Simulation summary

* gaseous BiI2, name: bismuth diiodide: binary-encounter-Bethe (BEB) theory on G0W0 levels//ωB97X-D3(BJ) (remark: this method missed its lab check) maximum total electron ionization cross section σ_max 17.0 Å²
* reaction Ru(CH2CHCH2)2(cod)* → Ru(CH2CHCH2)(CH2CCH2)(cod)* + H* on Ru(0001) precovered with 10.1 H per nm², 1.59 nm² cell, cod: 1,5-cyclooctadiene: harmonic transition-state theory on r2SCAN+rVV10//rev-vdW-DF2 (remark: the same calculation in rev-vdW-DF2 missed its lab check on clean surfaces' barriers; the search may have missed a lower arrangement of the layer; may be too fast, as any rise to the separated fragments isn't counted) log10(k1/s⁻¹), forward step, T = 200 °C 5.5, log10(k1/s⁻¹), forward step, T = 300 °C 6.8, log10(k1/s⁻¹), forward step, T = 400 °C 7.7